DFT results

Calculations on Nb4W5 in I4/mmm with r2SCAN meta-GGA (remark: metallic, and in good metals electrons carry most of the heat) yield a B/G ratio of 2.70, a longitudinal sound velocity of 5.11 km s⁻¹, a transverse acoustic velocity of 2.54 km s⁻¹, an average acoustic velocity of 2.85 km s⁻¹, a Θ_D of 333 K and a minimal lattice thermal conductivity (k_min) of 0.87 W/mK.
Calculations on Nb3Cu2N in P4_132 with r2SCAN meta-GGA (remark: metallic, and in good metals electrons carry most of the heat) yield a B/G ratio of 2.05, a longitudinal sound velocity of 6.45 km s⁻¹, a transverse acoustic velocity of 3.50 km s⁻¹, an average acoustic velocity of 3.91 km s⁻¹, a Θ_D of 487 K and a minimal lattice thermal conductivity (k_min) of 1.3 W/mK.
With r2SCAN meta-GGA, we obtain for Y2Pt3Zn in P6_3/mmc (remark: metallic, and in good metals electrons carry most of the heat) a B/G ratio of 2.33, a longitudinal sound velocity of 4.34 km s⁻¹, a transverse acoustic velocity of 2.27 km s⁻¹, an average acoustic velocity of 2.54 km s⁻¹, a Θ_D of 286 K and a minimal lattice thermal conductivity (k_min) of 0.71 W/mK.
With r2SCAN meta-GGA, we obtain for La5Cu6 in Cmmm (remark: metallic, and in good metals electrons carry most of the heat) a B/G ratio of 4.48, a longitudinal sound velocity of 3.09 km s⁻¹, a transverse acoustic velocity of 1.28 km s⁻¹, an average acoustic velocity of 1.45 km s⁻¹, a Θ_D of 150 K and a minimal lattice thermal conductivity (k_min) of 0.38 W/mK.